Zn5S2SeTe2 in I-4m2 was studied in HSE06, where its calculated minimum direct band gap equals 2.005 eV and its directional harmonic mean hole mass ⟨1/mh*⟩⁻¹ equals 0.343 m_0.

BaLa₂ZnS₅ in I4/mcm was studied in HSE06, where its calculated minimum direct band gap equals 2.330 eV.